the reaction HCO* → CH* + O* on Rh(111) precovered with 4.0 CHC per nm², 1.01 nm² cell; optB88-vdW//rev-vdW-DF2 (remark: the same calculation in rev-vdW-DF2 missed its lab check on clean surfaces' barriers; the surface itself rearranges; the layer rearranges into a lower form than its reference; counts from the reactant's rearranged layer); transition-state energy relative to the adsorbed reactant 1.68 eV